ZnGaInO4 in P2/m, no. 10, Sn–vacancy defect pair (SnIn–VGa), Ga and Zn ordered in rows, charge -1, spin 1/2, on the In site with 6 O at a mean 2.19 Å, about C1 symmetry, nucleus: Zn with 4 O at 1.95 to 2.01 Å, 1.98 Å from the atom with the most spin
functional: r2SCAN on HSE06 geometries
remark: the sign means little, as η is near 1
quadrupole coupling eQVzz/h of ⁶⁷Zn: -11.4 MHz

α-cristobalite SiO2(101) slab with single (Q3) silanols at a coverage of 4.9 nm⁻², surface O atom (bonded to Si; accepting an H bond from N, accepting 2 H bonds from O; 0.1 Å below the adsorbate-free surface's top heavy atom) beside reacted Ta(NtBu)(NMe2)3 (turned into C10H29N4Ta (with H2 from the slab, on O)), adsorbed at a surface density of 0.61 × 10¹⁴ per cm²
functional: HSE06 ΔSCF on r2SCAN+rVV10 geometries
remark: its lab check passed, but had no case like this; other products may be lower
core-level O 1s binding energy (from the vacuum level of the adsorbate-free surface, calibrated to one measured line): 535.24 eV
core-level O 1s binding-energy shift (relative to the substrate's own line): -2.71 eV